Within r2SCAN+rVV10, Cs6MgCl8 in Fm-3m is found to have a heat of formation of -2.3 eV atom⁻¹. SrMgInAl2 in Imm2, #44 was studied in DFT (r2SCAN), where its heat of formation equals -0.3 eV atom⁻¹. Within r2SCAN+rVV10, Ra4SbBr4 in C2/m, #12 is found to have a heat of formation of -1.9 eV atom⁻¹. Ni3Au5 in Cmmm, #65 was studied in DFT (r2SCAN), where its heat of formation equals 0.1 eV atom⁻¹.